{"formula": "free-standing TiO2 in the rutile structure (P42/mnm, (001) slab, thickness = 10 cation layers)", "case": "2×2 cell, with 4 H2O taken up on each face per 84 Å² cell", "xc": "r2SCAN+rVV10", "remark": "not checked against measurements; these methods wrongly put other TiO2 phases below rutile", "0 K formation energy E_f relative to bulk rutile (P42/mnm) and H2O(g) [meV per cation]": 123.1}